According to r2SCAN, Cu substituting for Co at the coincidence interface of Si-terminated CoSi2(111) with β-Si3N4(0001) (solute at the most compressed of the Co sites, 0.49 nm² of interface per solute, matching 4:1 surface unit cells, rotated 0°, Si3N4 at -1.2% and -1.2% strain) (remark: not checked against measurements; an idealized interface, with no sites tried inside the Si3N4) has an E_seg relative to a substitutional site in bulk CoSi2 (negative if bound) of 0.23 eV.

According to RPBE, P substituting for Co at the coincidence interface of Si-terminated CoSi2(111) with Ru(0001) (interfacial solute density of one atom per 0.86 nm², 7:13 surface cells in coincidence at 5.2°, ruthenium layer strained by 2% and 2%) (remark: not checked against measurements; an idealized interface, with no sites tried inside the Ru) has a segregation energy at the most stable site, relative to a substitutional site in bulk CoSi2 (negative = favorable segregation) of -0.48 eV.

At the r2SCAN level, Al in place of Si at the Σ = 5 (310) symmetric tilt grain boundary (tilt axis [001]) in fluorite CoSi2 (substitutional at the most compressed Si site, one solute per 0.89 nm²) (remark: not checked against measurements) shows an E_seg relative to a substitutional site in bulk CoSi2 (negative if bound) of 0.09 eV.

At the r2SCAN level, Cl substituting for Co at the coincidence interface of Si-terminated CoSi2(111) with N-terminated wurtzite AlN(000-1) (most open Co site substituted (one solute per 1.10 nm²), 9:13 commensurate cells, misorientation 13.9°, AlN strains 0.7% and 0.7%) (remark: not checked against measurements; an idealized interface, with no sites tried inside the AlN; the solute relaxes over 1 Å off that site) shows an E_seg relative to a substitutional site in bulk CoSi2 (negative if bound) of -1.09 eV.